{"formula": "Ge(111), with one H on each top Ge atom", "case": "etch step (*Ge)SiHF2 + HF(g) → *GeH + SiHF3(g) (HF breaking the last Si-Ge back bond), 1.25 nm² cell", "xc": "transition-state theory on HSE06-D3(BJ)//r²SCAN+rVV10", "remark": "r2SCAN+rVV10 missed its lab check on barriers", "log10 of the rate of crossing the barrier in s⁻¹ (from the gas at 1 Torr, per free site, 25 °C)": -17.4, "log10 of the rate of crossing the barrier in s⁻¹ (from the gas at 1 Torr, per free site, 250 °C)": -8.8, "log10 of the rate of crossing the barrier in s⁻¹ (from the gas at 1 Torr, per free site, 600 °C)": -4.2, "log10 of the rate constant of crossing the barrier in s⁻¹ (from the adsorbed state, 25 °C)": -11.1, "log10 of the rate constant of crossing the barrier in s⁻¹ (from the adsorbed state, 250 °C)": -1.3}
{"formula": "hydroxylated anatase TiO2(001), with 4.7 terminal OH per nm²", "case": "reaction O-Ti(OiPr)3* + O3 → O-Ti(OiPr)2(OCMe2-OOOH)* (oxidant's insertion; following O-H* + Ti(OiPr)4 → O-Ti(OiPr)3* + iPrOH; the grafted Ti is bonded to one O and one OH of the surface), 1.28 nm² cell", "xc": "transition-state theory on HSE06-D3(BJ)//r²SCAN+rVV10", "remark": "not checked against measurements; one determinant describes ozone poorly", "log10 of the rate of crossing the barrier in s⁻¹ (from the gas at 1 Torr, per free site, 100 °C)": 1.6, "log10 of the rate of crossing the barrier in s⁻¹ (from the gas at 1 Torr, per free site, 200 °C)": 1.6, "log10 of the rate of crossing the barrier in s⁻¹ (from the gas at 1 Torr, per free site, 300 °C)": 1.7, "log10 of the rate of crossing the barrier in s⁻¹ (from the gas at 1 Torr, per free site, 400 °C)": 1.8}
{"formula": "α-cristobalite SiO2(101) terminated by 4.9 non-geminal single silanol groups per nm²", "case": "reaction O-SiMe2(NMe2)* + H2 → O-SiHMe2* + HNMe2 (co-reactant's ligand exchange; following O-H* + SiMe2(NMe2)2 → O-SiMe2(NMe2)* + HNMe2; the grafted Si is bonded to one O of the surface), periodic surface cell, 1.63 nm²", "xc": "transition-state theory on rev-vdW-DF2//r²SCAN+rVV10", "remark": "r2SCAN+rVV10 missed its lab check on barriers", "log10 of the rate of crossing the barrier in s⁻¹ (from the gas at 1 Torr, per free site, 100 °C)": -24.1, "log10 of the rate of crossing the barrier in s⁻¹ (from the gas at 1 Torr, per free site, 200 °C)": -18.3, "log10 of the rate of crossing the barrier in s⁻¹ (from the gas at 1 Torr, per free site, 300 °C)": -14.5, "log10 of the rate of crossing the barrier in s⁻¹ (from the gas at 1 Torr, per free site, 400 °C)": -11.8}
{"formula": "Si(100)-(2×1), with one H on each dimer atom", "case": "etch step (*Si)2(*SiH)Si(OH) + HF(g) → (*Si)2SiF(OH) + *SiH2 (HF breaking the Si-Si dimer bond), 1.18 nm² cell", "xc": "transition-state theory on rev-vdW-DF2//r²SCAN+rVV10", "remark": "r2SCAN+rVV10 missed its lab check on barriers", "log10 of the rate of crossing the barrier in s⁻¹ (from the gas at 1 Torr, per free site, 25 °C)": -12.9, "log10 of the rate of crossing the barrier in s⁻¹ (from the gas at 1 Torr, per free site, 250 °C)": -6.1, "log10 of the rate of crossing the barrier in s⁻¹ (from the gas at 1 Torr, per free site, 600 °C)": -2.4, "log10 of the rate constant of crossing the barrier in s⁻¹ (from the adsorbed state, 25 °C)": -10.6, "log10 of the rate constant of crossing the barrier in s⁻¹ (from the adsorbed state, 250 °C)": -0.7, "log10 of the rate constant of crossing the barrier in s⁻¹ (from the adsorbed state, 600 °C)": 4.7}
{"formula": "otherwise H-saturated Si(001)(2×1)", "case": "reaction SiHCl3(g) → SiHCl2* + Cl* (dissociative adsorption; SiHCl2 goes to the As atom and Cl to the Si atom) at the two atoms of one dimer (bare Si and bare As), periodic surface cell, 2.36 nm²", "xc": "transition-state theory on HSE06-D3(BJ)//r²SCAN+rVV10 with a ωB97M-V cluster correction", "remark": "r2SCAN+rVV10 missed its lab check on barriers", "log10 of the rate of crossing the barrier in s⁻¹ (from the gas at 1 Torr, per free site, 400 °C)": -3.5, "log10 of the rate of crossing the barrier in s⁻¹ (from the gas at 1 Torr, per free site, 600 °C)": -2.3, "log10 of the rate of crossing the barrier in s⁻¹ (from the gas at 1 Torr, per free site, 800 °C)": -1.5, "log10 of the rate of crossing the barrier in s⁻¹ (from the gas at 1 Torr, per free site, 1000 °C)": -0.9, "log10 of the rate constant of crossing the barrier in s⁻¹ (from the adsorbed state, 400 °C)": 4.5, "log10 of the rate constant of crossing the barrier in s⁻¹ (from the adsorbed state, 600 °C)": 6.2}
{"formula": "β-Si3N4(0001) with a NH2 coverage of 6.0 nm⁻² and a NH coverage of 6.0 nm⁻²", "case": "etch step (*N)SiF3 + H2O(g) → *NH + SiF3(OH)(g) (H2O breaking the last Si-N back bond; once the site has reacted with 2 HF; the site also has a dative bond), 1.50 nm^2 surface supercell", "xc": "transition-state theory on ωB97M-V//r²SCAN+rVV10 with a CCSD(T) cluster correction", "remark": "r2SCAN+rVV10 missed its lab check on barriers; the reference surface relaxed to a lower form", "log10 of the rate of crossing the barrier in s⁻¹ (from the gas at 1 Torr, per free site, 25 °C)": -11.0, "log10 of the rate of crossing the barrier in s⁻¹ (from the gas at 1 Torr, per free site, 250 °C)": -5.7, "log10 of the rate of crossing the barrier in s⁻¹ (from the gas at 1 Torr, per free site, 600 °C)": -2.8, "log10 of the rate constant of crossing the barrier in s⁻¹ (from the adsorbed state, 25 °C)": -8.1, "log10 of the rate constant of crossing the barrier in s⁻¹ (from the adsorbed state, 250 °C)": 0.4, "log10 of the rate constant of crossing the barrier in s⁻¹ (from the adsorbed state, 600 °C)": 4.8}
{"formula": "(2×1) Si0.5Ge0.5(100) with one hydrogen atom chemisorbed on each atom of the surface dimers", "case": "etch step (*Ge)2(*GeH)Si(OH) + H2O(g) → (*Ge)2Si(OH)2 + *GeH2 (H2O breaking the Si-Ge dimer bond), Si center, neighbors before reaction O (1.66 Å), Ge (2.39 Å), Ge (2.39 Å) and Ge (2.46 Å), scission of the 2.46 Å bond, 1.22 nm² cell", "xc": "transition-state theory on r²SCAN+rVV10", "remark": "this method missed its lab check on barriers; one random arrangement of the alloy", "log10 of the rate of crossing the barrier in s⁻¹ (from the gas at 1 Torr, per free site, 25 °C)": -10.2, "log10 of the rate of crossing the barrier in s⁻¹ (from the gas at 1 Torr, per free site, 250 °C)": -4.9, "log10 of the rate of crossing the barrier in s⁻¹ (from the gas at 1 Torr, per free site, 600 °C)": -1.9, "log10 of the rate constant of crossing the barrier in s⁻¹ (from the adsorbed state, 25 °C)": -7.3, "log10 of the rate constant of crossing the barrier in s⁻¹ (from the adsorbed state, 250 °C)": 0.9, "log10 of the rate constant of crossing the barrier in s⁻¹ (from the adsorbed state, 600 °C)": 5.3}
{"formula": "clean Si(001)-2×1 with a single P atom at the nearest non-bonded equivalent surface site", "case": "reaction AsH3(g) → AsH2* + H* (dissociative adsorption) at the two atoms of one dimer (bare Si and bare Si), periodic surface cell, 2.36 nm²", "xc": "transition-state theory on r²SCAN+rVV10", "remark": "this method missed its lab check on barriers", "log10 of the rate of crossing the barrier in s⁻¹ (from the gas at 1 Torr, per free site, 600 °C)": 4.4, "log10 of the rate of crossing the barrier in s⁻¹ (from the gas at 1 Torr, per free site, 800 °C)": 4.1, "log10 of the rate of crossing the barrier in s⁻¹ (from the gas at 1 Torr, per free site, 1000 °C)": 3.9}